First-principles data

Q: What does r2SCAN+rVV10 give for AgLiNa₂Te₂ [Ibam]?
A: The density is 4.00 g/cm³, the energy above competing phases is 88 meV/atom and the cohesive energy is 2.82 eV/atom.

Task: estimate the r2SCAN result for PtCaSi [Pnma].
Answer: density 7.82 g/cm³, energy above competing phases 61 meV/atom, cohesive energy 5.15 eV/atom and states at Fermi level 0.45 per eV per atom

Q: What does rev-vdW-DF2 give for Tl2CdBr8 [P-3]?
A: The density is 4.77 g/cm³ and the energy above competing phases is 66 meV/atom.

Q: What does r2SCAN give for Ag₃PdBa [I4mm]?
A: The density is 8.07 g/cm³, the energy above competing phases is 68 meV/atom, the cohesive energy is 3.18 eV/atom and the states at Fermi level is 0.36 per eV per atom.

Q: What does PBEsol give for AlRu₂Tm [Fm3̄m]?
A: The density is 10.69 g/cm³ and the states at Fermi level is 0.92 per eV per atom.

Q: What does r2SCAN+rVV10 give for GaInZn₃S₅ [R3m]?
A: The density is 4.49 g/cm³, the energy above competing phases is 108 meV/atom and the cohesive energy is 3.38 eV/atom.

Task: estimate the r2SCAN+D4 result for TiS3 [P21/m].
Answer: density 3.20 g/cm³ and energy above competing phases -22 meV/atom
In experiments on TiS3 (P21/m), the density is 3.22 g/cm³ (pycnometry).

Q: What does r2SCAN give for LiLaAl2 [Fm-3m]?
A: The density is 3.65 g/cm³, the energy above competing phases is 206 meV/atom, the cohesive energy is 3.37 eV/atom and the states at Fermi level is 0.27 per eV per atom.

Task: estimate the r2SCAN result for PtYSi [Pnma] (NM calculation).
Answer: density 9.27 g/cm³, cohesive energy 6.11 eV/atom and states at Fermi level 0.41 per eV per atom

Q: What does r2SCAN give for In₂NiTb [Cmcm]?
A: The density is 9.00 g/cm³, the energy above competing phases is -20 meV/atom and the states at Fermi level is 0.42 per eV per atom.

Task: estimate the r2SCAN result for Al₂CaP₂ [R3̄m].
Answer: density 2.42 g/cm³, energy above competing phases 29 meV/atom and cohesive energy 4.09 eV/atom

Task: estimate the r2SCAN+rVV10 result for Ti₃Cs₂O₇ [C2/c].
Answer: density 3.73 g/cm³ and cohesive energy 6.04 eV/atom

Task: estimate the r2SCAN+rVV10 result for BeCN₂ [Cc].
Answer: density 2.27 g/cm³, energy above competing phases -82 meV/atom and cohesive energy 5.92 eV/atom

Task: estimate the LDA result for YBi2O4Cl [P4/mmm].
Answer: density 7.97 g/cm³

Q: What does r2SCAN give for Sr2TiGeO6 [P4/mmm]?
A: The density is 5.68 g/cm³, the energy above competing phases is 19 meV/atom and the cohesive energy is 5.89 eV/atom.

Task: estimate the r2SCAN result for SnCuSc [F4̄3m].
Answer: density 6.34 g/cm³, energy above competing phases -134 meV/atom, cohesive energy 4.33 eV/atom and states at Fermi level 0.14 per eV per atom

Q: What does r2SCAN+rVV10 give for Pb₃SrGeSe₅ [R3m]?
A: The density is 7.00 g/cm³, the energy above competing phases is 62 meV/atom and the cohesive energy is 3.76 eV/atom.

Task: estimate the PBEsol result for Co₂ThB₂ [I4/mmm].
Answer: density 10.05 g/cm³ and states at Fermi level 0.34 per eV per atom

Task: estimate the r2SCAN result for TaSbO₄ [Pna2₁].
Answer: density 7.49 g/cm³ and cohesive energy 6.07 eV/atom
In the lab, TaSbO4 (Pna21) shows a density of 7.5 g/cm³ (stibiotantalite).

Q: What does PBE give for Be₃Cu [P6₃/mmc]?
A: The density is 4.22 g/cm³, the energy above competing phases is 57 meV/atom, the cohesive energy is 3.73 eV/atom and the states at Fermi level is 0.22 per eV per atom.

Task: estimate the PBE result for Ga₂NaGe₂ [I4/mmm].
Answer: density 4.66 g/cm³, energy above competing phases 34 meV/atom, cohesive energy 2.83 eV/atom and states at Fermi level 0.30 per eV per atom

Task: estimate the r2SCAN result for ZrLi₂N₂ [P3̄m1].
Answer: density 4.36 g/cm³ and energy above competing phases -110 meV/atom

Task: estimate the r2SCAN result for NiPa₂Si₃ [P6̄m2].
Answer: density 9.35 g/cm³, energy above competing phases -10 meV/atom, cohesive energy 5.92 eV/atom and states at Fermi level 0.79 per eV per atom

Task: estimate the r2SCAN+rVV10 result for AcGeS [P4/nmm].
Answer: density 6.96 g/cm³, cohesive energy 5.18 eV/atom and states at Fermi level 0.431 per eV per atom

Task: estimate the vdW-DF3-opt2 result for anatase TiO₂ [I4₁/amd].
Answer: density 3.87 g/cm³
Experimentally, it has a density of 3.84 g/cm³ (anatase, theoretical density).

Task: estimate the r2SCAN result for rock-salt LiBr.
Answer: density 3.50 g/cm³ and cohesive energy 3.19 eV/atom
Measurements on it find a density of 3.47 g/cm³ (rock salt, 295 K, X-ray density) and a cohesive energy of 3.25 eV per atom (from formation heats).

Task: estimate the r2SCAN+rVV10 result for RbIBr₂ [I4/mcm].
Answer: density 3.93 g/cm³, energy above competing phases 79 meV/atom and cohesive energy 2.32 eV/atom
Experimentally, RbIBr2 (orthorhombic, Pnma) has a density of 3.84 g/cm³.

Task: estimate the r2SCAN result for NbKSiO₅ [Cm].
Answer: density 3.50 g/cm³, energy above competing phases 44 meV/atom and cohesive energy 6.12 eV/atom

Q: What does r2SCAN+rVV10 give for Ag2GaS2Cl [Cmc21]?
A: The density is 4.90 g/cm³, the energy above competing phases is 21 meV/atom and the cohesive energy is 3.42 eV/atom.

Q: What does r2SCAN+rVV10 give for LuCaTe₂ [R3̄m]?
A: The density is 6.74 g/cm³, the energy above competing phases is 32 meV/atom, the cohesive energy is 4.55 eV/atom and the states at Fermi level is 0.39 per eV per atom.

Q: What does r2SCAN+rVV10 give for Bi₂CaSe₄ [I4̄m2]?
A: The density is 6.39 g/cm³ and the cohesive energy is 3.45 eV/atom.

Q: What does r2SCAN give for RhTaP [Pnma]?
A: The density is 12.39 g/cm³, the energy above competing phases is 32 meV/atom, the cohesive energy is 6.45 eV/atom and the states at Fermi level is 0.56 per eV per atom.